Calculated properties

Calculations on a Ga atom (neighbours O at 1.82, 1.87 and 1.90 Å; nearest metal Zn at 3.06 Å; 1.62 Å from the defect) with the most spin in its sphere at an O vacancy (charge +1; the missing O was bonded to 1 In, 1 Ga and 2 Zn; nearest metals Ga at 1.6 Å, In at 2.1 Å, Zn at 2.5 Å, Zn at 2.5 Å and Zn at 3.7 Å) in a-InGaZnO₄ model prepared by cooling at 3 K/ps with HSE06 on r2SCAN geometries (remark: a learned potential made the glass; this form is never the stable one in HSE06) yield a s contribution to the local spin moment in the PAW sphere of 0.121 electrons, an atomic p spin population (PAW sphere) of 0.116 electrons and a local d spin magnetization in the PAW sphere of 0.007 electrons.